Computed values

Formula	Case	Method	Remark	Result
amorphous InGaZnO4 with 6.9 OH per nm²	reaction O-H* + Hf(NMe2)4 → O-Hf(NMe2)3* + HNMe2 (Hf(NMe2)4 = tetrakis(dimethylamido)hafnium) at a full inhibitor layer of aniline (bound by aniline + OH* → C6H6N* + H2O; 4.3 per nm²), 1.16 nm² cell, gas at 10 Pa	transition-state theory on r2SCAN+rVV10	not checked against measurements; a higher saddle may lie on the way; may be too low, as electrons probably enter the slab's coarsely sampled conduction band; one patch of a glass that a learned potential made; the slab has a lower form; with estimated vibrations	log10 of the net rate per site in s⁻¹, ignoring competing reactions (150 °C) -41.7; log10 of the net rate per site in s⁻¹, ignoring competing reactions (250 °C) -34.8; log10 of the net rate per site in s⁻¹, ignoring competing reactions (350 °C) -30.1
a-SiO₂ (4.1 OH/nm²)	reaction O-H* + HfI4 → O-HfI3* + HI at a full inhibitor layer of acetic acid (bound by AcOH + OH* → C2H3O2* + H2O; 3.4 per nm²), less one molecule per cell,, 1.45 nm² cell	optB88-vdW//r2SCAN+rVV10	not checked against measurements; an unconfirmed saddle; one patch of a glass that a learned potential made; the slab has a lower form	transition-state energy (relative to the separated reactants) -0.90 eV; activation barrier (from the adsorbed state) 0.47 eV; shift of the transition-state energy by the inhibitor (inhibited less uninhibited surface, each at its best site) -0.04 eV